compound; system; theory; remark; nuclear quadrupole coupling constant C_Q of ⁴⁷Ti [MHz]
rutile (TiO2); Os-on-Ti substitution (Os_Ti), charge -1, spin 1/2, about C2h symmetry, nucleus: Ti with 6 O at 1.93 to 2.03 Å, 3.58 Å from the atom with the most spin, mean of 4 alike; DD-PBE0 on HSE06 geometries; not checked against measurements; -19.3